Simulation summary

Formula  Space group  Case  Theory  Remark  Result
Ga$_2$AlB$_2$P$_5$  R3m  R3m chemical order, 29% hetero-pairs  DFT (PBEsol)  -  volume 16.6 Å³ per atom
Pd$_4$Al$_3$Ga$_3$  P2/c  -  DFT (PBEsol)  doubtful  density of states within about 0.4 eV of the Fermi level 0.265 states/eV per atom
YFe$_2$C$_2$  I4/mmm  in the LaFe$_2$C$_2$ lattice  WC  -  density of states within about 0.2 eV of the Fermi level 0.664 states/eV per atom
TaVGe  Imma  [100] axis strained uniaxially by -0.8%  r2SCAN meta-GGA  -  lattice constant a 4.903 Å; lattice constant b 5.180 Å; lattice constant c 7.056 Å; density 11.29 g/cm³; mean distance to the nearest neighbour 2.623 Å; shortest distance from Ge to its first shell of neighbours 2.508 Å
Li$_2$HSbS$_4$  P1  -  r2SCAN meta-GGA  -  energy of formation -0.68 eV per atom
LuNi$_2$Si$_3$  I4/mmm  -  PET-OMat-S (machine-learned potential)  without LO-TO splitting  top optical phonon 460 cm⁻¹
Li$_3$TaO$_4$  I$\bar{4}$3m  -  HSE06 hybrid DFT  -  Poisson's ratio (Hill average) 0.239; longitudinal speed of sound in a polycrystal 5.729 km/s; transverse speed of sound in a polycrystal 3.356 km/s; elastic Debye temperature 526.9 K
Ti$_4$CuNi  P4/mmm  under 4 GPa  r2SCAN meta-GGA  -  volume 14.4 Å³ per atom
Au1 Mn3 N1  P-4m2  +3% (110) biaxial strain, out-of-plane dimension fixed  r2SCAN meta-GGA  -  mean distance to the nearest neighbour 2.218 Å; shortest distance from Au to its first shell of neighbours 2.869 Å; longest distance from Au to its first shell of neighbours 2.967 Å
MnCo$_6$Ga$_6$  Immm  -  r2SCAN meta-GGA  -  volume 13.2 Å³ per atom
WTiS$_2$Se$_2$  P$\bar{6}$m2  -2.4% equibiaxial strain in (0001)  GFN1-xTB (tight binding)  doubtful: it relaxed to a cell whose proportions differ from the given one's by over 8%  volume 17.0 Å³ per atom
GaCoF$_6$  R$\bar{3}$  [0001] axis strained uniaxially by -1.5%  PBEsol+DMFT  -  largest lasting moment of a d shell in the paramagnet 3.818 μB; largest instantaneous moment of a d shell 3.840 μB
FeCo$_4$Si  C2/m  -  r2SCAN meta-GGA  -  density of states within about 0.2 eV of the Fermi level 0.692 states/eV per atom; spin polarisation near the Fermi level -50.49 %; largest spin moment on one atom 2.882 μB
Pb2ScBiO6  R-3  +0.75% uniaxial strain along [0001]  HSE06 hybrid DFT  -  lattice constant a 5.844 Å; lattice constant c 14.36 Å; density 8.966 g/cm³; mean distance to the nearest neighbour 2.186 Å; shortest distance from Sc to its first shell of neighbours 2.114 Å; longest distance from Sc to its first shell of neighbours 2.114 Å
Sr$_2$AlTaO$_6$  P4/mmm  starting from P4/mmm structure 2  RPA@r2SCAN  -  energy of formation -3.33 eV per atom
CuNb$_{13}$O$_{33}$  C2/m  +1.5% equibiaxial strain in (100)  HSE06 hybrid DFT  -  theoretical smallest direct gap 2.434 eV; energy relative to the unstrained cell 5.617 meV/atom; mean in-plane stress, positive in tension 4.230 GPa
KAg$_2$TlSe$_2$  P$\bar{3}$m1  -  GAM  doubtful: the gap is so narrow that the bands may be inverted  mean electron mass 0.05 electron masses
Y$_2$ScMo$_9$  R$\bar{3}$m  -  DFT (PBEsol)  -  volume 18.5 Å³ per atom
Sc$_4$Te$_3$Se  Cmmm  [100] axis strained uniaxially by +2.4%  DFT (PBEsol)  -  density of states within about 0.2 eV of the Fermi level 0.590 states/eV per atom; energy relative to the unstrained cell 2.285 meV/atom; uniaxial stress, positive in tension 1.452 GPa
Pt$_7$Si  Fm$\bar{3}$m  -  PET-OMAD-S (machine-learned potential)  -  volume 14.7 Å³ per atom
BaLuP$_2$O$_8$  P$\bar{3}$m1  +1% equibiaxial strain in (0001)  BEEF-vdW  -  volume 16.5 Å³ per atom
HfGe$_3$O$_8$  P$\bar{1}$  P$\bar{1}$ chemical order, 41% hetero-pairs  DFT (PBEsol)  -  volume 10.0 Å³ per atom
Mg$_2$Zn$_5$S$_7$  R3m  -  DFT (PBEsol)  -  hole mass (harmonic mean over directions) 0.534 m_e
KMnCl$_3$  Pm$\bar{3}$m  under 4 GPa  PBEsol+SOC  -  net moment 0.00 μB per atom
BaMgAg$_2$P$_2$O$_8$  P$\bar{3}$  -  DFT (PBEsol)  -  theoretical smallest direct gap 3.075 eV
In$_2$Ga$_2$GeO$_8$  C2/m  -1% equibiaxial strain in (001)  r2SCAN meta-GGA  -  volume 12.4 Å³ per atom
Ti$_2$Co$_6$B  Fm$\bar{3}$m  -  DFT (PBEsol)  -  volume 10.5 Å³ per atom
Hf$_3$Nb$_3$Ru$_4$Ir$_2$  P4/mmm  -  DFT (PBEsol)  -  volume 16.2 Å³ per atom
Ba$_3$HfTi$_2$O$_9$  Amm2  -0.75% equibiaxial strain in (010)  r2SCAN meta-GGA  doubtful  hole mass (harmonic mean over directions) 1.338 m_e
Cr$_5$Ni$_3$  Cmmm  -  MEAM (force field)  doubtful: it relaxed to a cell whose proportions differ from the given one's by over 8%  volume 11.6 Å³ per atom
Co$_2$Cu$_4$AgPt  Pmm2  -  DFT (PBEsol)  -  density of states within about 0.2 eV of the Fermi level 0.838 states/eV per atom; spin polarisation near the Fermi level -60.56 %; largest spin moment on one atom 1.679 μB
Ti$_3$GeO  Pm$\bar{3}$m  in the Ti$_3$PbO lattice  DFT (PBEsol)  -  density of states within about 0.2 eV of the Fermi level 1.334 states/eV per atom; spin polarisation near the Fermi level 7.83 %; largest spin moment on one atom 0.413 μB